1. ordered W0.1875Mo0.8125 [Amm2]: r²SCAN unscreened plasma frequency ω_p from the r²SCAN functional 7.50 eV, electrical resistivity of a square nanowire 8 nm wide at 300 K (r2SCAN) 16.9 μΩ cm, ρ_ph(77 K) from Ziman's formula with r2SCAN 0.80 μΩ cm, r2SCAN Drude scattering time τ at 300 K 11.9 fs, r2SCAN phonon-limited TCR at 300 K 0.380 % per K, r2SCAN electrical resistivity anisotropy ratio (max/min) 1.01
2. intermetallic In5Bi3 [I4/mcm], (114) surface plane: LDA E_vac − E_F 4.30 eV
3. Ta3Te2 (tantalum telluride) [I4/mmm]: r²SCAN+rVV10 total magnetic moment per atom 0.00 μ_B/atom
4. CuCo2O4 (copper cobalt oxide) [I4_1/amd]: r²SCAN+U with the gap of HSE06, with independent particles imaginary refractive index k of the film at 248 nm 0.86, refractive index n of the film at 248 nm 3.27
5. Fe3Li5O10Sb2 [P1]: r²SCAN+U ΔH_f -1.82 eV atom⁻¹
6. IKNiO6 [P312], temperature: 300: Boltzmann equation in the hybrid HSE06 orientationally averaged κ_ph at T = 300 K from the BTE with HSE06 force constants 10.32 W/m-K, lowest directional lattice thermal conductivity at 300 K from the Boltzmann transport equation with HSE06 1.56 W/m-K, ratio of largest to smallest principal lattice thermal conductivity at 300 K from the phonon Boltzmann equation at the HSE06 level 9.44, mode-averaged relative phonon linewidth ⟨Γ/ω⟩ (HSE06 + BTE, 300 K) 0.90 %, wave-like tunneling fraction of κ_L at 300 K from the Boltzmann transport equation with HSE06 1.00 %
7. InGa2Te3 (indium gallium telluride) [C2/m], temperature: 900, bands: hse06, doping: 19: r²SCAN's bands fitted to HSE06's (with spin-orbit coupling) HSE06+SOC band gap of the bands used (negative for band overlap) 1.68 eV
8. Fe8Al [I4/mmm], (310) surface: r²SCAN surface energy per unit area 2.38 J m-2
9. AlGeO3 [P-31m]: evGW0 calculated electronic band gap 6.49 eV
10. Gd6O12Te [R-3]: r²SCAN (remark: without LO-TO splitting) highest phonon wavenumber at q = 0 (without LO–TO splitting) 685 cm^-1
11. intermetallic W3Sn [Pm-3n]: r²SCAN shear modulus G 119 GPa, E-modulus 310 GPa
12. Gd3InO6 (gadolinium indium oxide) [R-3]: HSE06, on the structure from r²SCAN ion-clamped dielectric constant from the HSE06 hybrid functional 3.76